Computed values

At the r2SCAN level, ZrRhGe$_{2}$ (space group Pbam) shows a C$_{abs}$/V of a small sphere in water (400–700 nm) of 12 μm²/μm³ and a C$_{abs}$/V of a small sphere in water (700–1350 nm) of 5.7 μm²/μm³.
At the r2SCAN level, ordered VW$_{1.5}$Mo$_{1.5}$ (space group Immm) shows a C$_{abs}$/V of a small sphere in water (400–700 nm) of 11 μm²/μm³ and a C$_{abs}$/V of a small sphere in water (700–1350 nm) of 3.9 μm²/μm³.